Simulation summary

## PtAuNi2Si2 (P3m1)
PET-OMat-S (machine-learned potential) results
formation energy: -0.31 eV/atom